DFT results

Within PBEsol ΔSCF on r2SCAN+rVV10 geometries, a C atom (in C2H6Ga; bonded to 3 H and Ga; one of 2 alike) of the adsorbed product of the step O-H* + GaMe3 → O-GaMe2* + CH4 on hydroxyl-terminated monoclinic HfO2 (-111) (terminal OH: 2.3 nm⁻², bridging OH: 2.3 nm⁻², H2O: 2.3 nm⁻²) (coverage 0.76 per nm²) (remark: its lab check passed, but had no case like this; the product may have lower forms) is found to have a core-level C 1s binding energy (from the vacuum level of the adsorbate-free surface, calibrated to one measured line) of 288.69 eV.